Calculated properties

HSE06 hybrid DFT run on trirutile zinc tantalate, (100) surface plane, terminated by 3 O over ZnTa2, from the bulk band edges finished: ionization potential = 8.73 eV
r2SCAN meta-GGA run on Mg6Sn2Ge (Immm), (110) surface, ending in 3 Mg over Sn2Ge, from the bulk band edges finished: ionization potential = 3.22 eV
HSE06 hybrid DFT run on cubic La3Au3Sb4 (I-43d), (211) surface plane, terminated by Au over 2 Sb, from the bulk band edges finished: ionization potential = 5.18 eV
HSE06 hybrid DFT run on cubic ordered Mg0.75Cd0.25S (P-43m), (110) surface plane, terminated by MgCdS2 over Mg2S2, from the bulk band edges finished: ionization potential = 7.18 eV
HSE06 hybrid DFT run on AgCuCdSiSe4 (I-4), (001) surface, ending in Ag (out of AgCu) over 2 Se, from the bulk band edges finished: ionization potential = 5.30 eV
r2SCAN meta-GGA run on cubic Ge3N4 (germanium nitride) (I-43d), (100) surface plane, terminated by a half-occupied layer of N over 2 Ge, from the bulk band edges finished: ionization potential = 6.50 eV
HSE06 hybrid DFT run on KNaFeSi4O10 (P-1), (001) surface, ending in O over O and NaFe, from the bulk band edges finished: ionization potential = 5.37 eV
r2SCAN+U run on triclinic CaZnFe(AsO4)2(O2) (P-1), (112) surface plane, terminated by a half-occupied layer of Ca over O, from the bulk band edges finished: ionization potential = 8.00 eV
HSE06 hybrid DFT run on triclinic PrMoO4Br (P-1), (010) surface plane, terminated by O over Br, from the bulk band edges (remark: 4f levels left out) finished: ionization potential = 7.80 eV
r2SCAN meta-GGA run on type-I clathrate silicon (Pm-3n), (100) surface plane, terminated by 6 Si over 2 Si, from the bulk band edges finished: ionization potential = 5.61 eV; vs observed: Si (Fd-3m): ionisation energy 5.11 eV (single crystal, (100) face, photoelectric yield threshold)
r2SCAN meta-GGA run on hexagonal YAl3C3 (P6_3/mmc), (0001) surface plane, terminated by a half-occupied layer of Y over C, from the bulk band edges finished: ionization potential = 2.11 eV
HSE06 hybrid DFT run on monoclinic SrY2RhO6 (P2_1/c), (001) surface plane, terminated by O over O and SrRh, from the bulk band edges finished: ionization potential = 4.39 eV